interstitial H in amorphous In-Ga-Zn oxide (In:Ga:Zn = 1:1:2), 162-atom sample no. 6, Fermi level at the conduction band minimum, against ½H2 / HSE06 (relaxed in HSE06) (remark: a learned potential made the glass; the activation energy is too high, to judge by measurements) / lowest formation energy plus long-range migration barrier (charge +1) 0.20 eV
H interstitial in amorphous In-Ti-O (In:Ti = 5:1), 155-atom supercell, sample 2, E<sub>F</sub> at the CBM, referenced to ½H<sub>2</sub> / DD-PBE0 (remark: a learned potential made the glass; the activation energy is too high, to judge by measurements on In-Ga-Zn oxides) / lowest formation energy plus long-range migration barrier (charge +1) 0.53 eV
H at an interstitial site in a-SnO<sub>2</sub>, 156-atom supercell, sample 1, E<sub>F</sub> at the CBM, referenced to ½H<sub>2</sub> / r2SCAN meta-GGA (remark: a learned potential made the glass; the activation energy is too high, to judge by measurements on In-Ga-Zn oxides) / lowest formation energy plus long-range migration barrier (charge +1) -0.63 eV
interstitial H in amorphous In-Sn oxide (In:Sn = 5:1), mean over samples, Fermi level at the conduction band minimum, against ½H2 / HISS (remark: a learned potential made the glass; the activation energy is too high, to judge by measurements on In-Ga-Zn oxides) / lowest formation energy plus long-range migration barrier (charge +1) 0.07 eV
H interstitial in amorphous In-Ge-O (In:Ge = 5:1), 155-atom supercell, sample 3, E<sub>F</sub> at the CBM, referenced to ½H<sub>2</sub> / HSE06 hybrid DFT (remark: a learned potential made the glass; the activation energy is too high, to judge by measurements on In-Ga-Zn oxides) / lowest formation energy plus long-range migration barrier (charge +1) 0.00 eV